Ca$_{2}$MnGaO$_{5}$ [Cm, #8], N substituting for O (next to 1 Ga), 1 in 20; r2SCAN+rVV10; electronic DOS in a window of about ±0.4 eV centered on the Fermi energy: 0.069 states/eV per atom; spin polarization near the Fermi level: 100 %; cell spin magnetic moment: 15 μB; highest spin moment of any atom: 3.470 μB